DFT results

With rev-vdW-DF2, we obtain for Ru(EtCp)2 adsorbed on Ru(10-15) precovered with 1.2 (EtCp) per nm² (1.69 nm² cell) (remark: an adsorbate's ring lies on the surface, and has nearly left its metal; an adsorbed state may be short-lived) a Ru-H bond length within the adsorbate of 1.86 Å and a C-H bond length within the adsorbate of 1.17 Å. With r2SCAN+rVV10, we obtain for the etch step (*N)2(*NH)SiF + Cl(g) → (*N)2SiClF + *NH• (Cl• breaking the Si-N back bond (to *NH), from the Si side) on β-phase Si3N4(0001) with surface densities of 6.0 nm⁻² for fluorine and 6.0 nm⁻² for NH (1.50 nm² cell) (remark: the saddle covers only a later part of the step; the saddle may be that of another motion) a Bader charge of the reacting Si atom at the transition state of 3.05 e, a Bader charge of the reacting N atom at the transition state of -1.17 e and a Bader charge of the reacting Cl atom at the transition state of -0.77 e. Calculations on the point defect N_S in sphalerite (ZnS) with r2SCAN with HSE06 band edges (remark: a further charge may be stable; this method missed its lab check) yield a highest stable charge of 0.00 e and a lowest stable charge of -1 e. With PBEsol on rescaled r2SCAN geometries, we obtain for I trapped at a vacancy of N in HfN in Fm-3m (I next to 6 Hf and 12 N) (remark: not checked against measurements; the lowest interstitial has a host atom off its site, which may take a high barrier to reach; the small cell strains the interstitial, raising its energy; the small cell strains the trapped impurity, raising its energy) a binding energy of interstitial I to the vacancy (positive if they attract, without zero-point energy) of 6.17 eV and a binding energy of interstitial I to the vacancy (positive if they attract, with zero-point energy from r2SCAN) of 6.17 eV. Calculations on ZrO2, tetragonal, S.G. P42/nmc, cation sites 6.25% Ba and 12.5% Nb (stress-free, one quasi-random Zr26Nb4Ba2O64 cell) with r2SCAN+rVV10 (remark: not checked against measurements; the tetragonal cell is distorted, and is tetragonal only on average) yield a shortest edge of the pseudocubic cell of 5.133 Å, a middle edge of the pseudocubic cell of 5.143 Å and a longest edge of the pseudocubic cell of 5.331 Å. With DFT-r2SCAN, we obtain for an O atom (bonded to 4 In at 2.06 to 2.35 Å) (the higher in coupling of 2 such) in non-crystalline In–Ga–Zn oxide with [In]:[Ga]:[Zn] = 4:1:1 (defect-free, quenched sample 5) (remark: such values missed their lab check; a learned potential made the glass) a quadrupole coupling C_Q of ¹⁷O of -1.62 MHz and a field-gradient asymmetry η of 0.60. With r2SCAN-D4/SMD//B3LYP-D4, we obtain for H3PO4 attack on a SiF3-OSi(OH)3 cluster representing SiO2 with Si–O bond rupture in aqueous medium (1 further explicit water, etchant at 1 mol/L, associative path) (remark: this method missed its lab check; no saddle was found, so a constrained structure stands in for it) a Gibbs energy of the first transition state relative to the separated reactants (Si-O forms, 25 °C) of 12.2 kJ/mol. Calculations on Si3H8* dissociation into SiH3SiHSiH3* and H* on the Si-terminated (112) surface of tetragonal MoSi2 with 6.5 preadsorbed Br atoms per nm² (1.24 nm² cell) with optB88-vdW//rev-vdW-DF2 (remark: the same calculation in rev-vdW-DF2 missed its lab check on clean surfaces' barriers; the surface itself rearranges; the layer rearranges into a higher form than its reference, and a lower one may exist; the layer has a lower arrangement that the search missed) yield a reverse activation barrier from the separately adsorbed products of 1.22 eV.